Calculated properties

At the r²SCAN+rVV10 level, Mo₄S₂AsTe₅ (space group Cm) (middle dopant pair) shows a shortest distance between the two As atoms of 4.206 Å.
According to DFT-PBEsol, Ti₆Si₆C₁₁As (space group Cm) (short dopant–dopant distance) has a shortest distance between the two As atoms of 3.164 Å.
At the r²SCAN+D3(BJ) level, Hf₁₂As₂S₁₉Se₃ (space group P1) (short dopant–dopant distance) shows a shortest distance between the two As atoms of 2.495 Å.